Calculated properties

According to RPBE, the (50-51) twin boundary of WC-structured TaN (remark: not checked against measurements; a lower structure may exist) has a work of separation of 2.88 J/m².